Computed values

formula, symmetry, case, experimental value, functional, remark, result
yttrium disilicide, P6/mmm, +1.6% uniaxial strain parallel to [0001], -, DFT (LDA), -, N(E) within ~0.2 eV of EF 0.565 states/eV per atom; average Fermi velocity 7.094 10⁵ m/s; axial stress under uniaxial loading (tensile positive) 1.938 GPa
NbGe2, I4/mmm, -, NbGe2 (P6222): formation enthalpy -20.8 kcal/mol (298 K), DFT (PBEsol), -, formation energy -0.37 eV atom⁻¹
HfMg2O4, Fd-3m, under 16 GPa pressure, -, DFT (PBEsol), without LO-TO splitting, highest-frequency Γ mode without LO–TO splitting 849 cm-1
Ir2CaSiGe, I4mm, -, -, PET-OMAD-S (machine-learned potential), -, mean atomic volume 17.0 Å³/atom
Cs4Ca2TeS3, Cm, -, -, HSE12, -, calculated energy gap 3.50 eV
wurtzite MgTe, P63mc, +4.5% shear strain between [11-20] and [0001], -, DFT (PBEsol), without LO-TO splitting, highest-frequency Γ mode without LO–TO splitting 261 cm-1
KLiGeF6, P312, -, -, PET-MAD-S 1.6 (machine-learned potential), -, softest optical mode frequency at q = 0 (negative if unstable) 94.42 cm-1
GaIn4As5, Imm2, -3% uniaxial strain parallel to [100], -, PET-OMAD-S (machine-learned potential), -, softest optical mode frequency at q = 0 (negative if unstable) 41.55 cm-1
Mg2K2Si2O7, P-31m, -, -, DFT (PBEsol), -, softest optical mode frequency at q = 0 (negative if unstable) 128.3 cm-1; directionally averaged lattice thermal conductivity κL at room temperature 6.353 W/mK; lattice thermal conductivity perpendicular to the c axis at room temperature 5.470 W/mK; κL along the c axis at room temperature 8.119 W/mK; average lattice thermal conductivity of the isotopically pure crystal at room temperature 6.430 W/mK
SrTi2Ir3, P4/mmm, on the lattice of LaTi2Ir3, -, LAK, -, N(E) within ~0.2 eV of EF 0.550 states/eV per atom
MgSi, Pnma, -, -, r²SCAN+SOC, -, formation energy -0.04 eV atom⁻¹
Cu2YLaO4, P-3m1, -, -, r²SCAN+rVV10, doubtful: it includes the strain energy of another functional's geometry, formation energy -2.57 eV atom⁻¹